Q: What does ωB97M-V/SMD//B3LYP-D4 with no outer waters and a literature proton hydration energy give for the deprotonation of [Ni(C3H4N2)2(H2O)4]²⁺ in water to give [Ni(C3H4N2)2(OH)(H2O)3]⁺ and H⁺ (ligand, in any protonation state: pyrazole) (remark: this method missed its lab check; the method's mean absolute error on like measurements is 4.1 log units)?
A: The acid ionization constant (pK_a) at 25 °C is 8.4 and the standard Gibbs energy of reaction (ΔrG°) at 25 °C is 47.8 kJ/mol.